First-principles data

Crystal; System; Theory; Remark; Share of the conduction band edge on C [%]; Spin splitting of the conduction band edge (minority minus majority) [eV]
InAlP2:C (P-4m2, [C] = 6.8×10²⁰ cm⁻³, 6.25% of In sites); ordered alloy, periodic neutral dopants, undoped r2SCAN lattice, site symmetry m, no SOC; LAK on r2SCAN geometries; "not checked against measurements; another form is close in energy, and other methods may prefer it"; 1.3; -0.017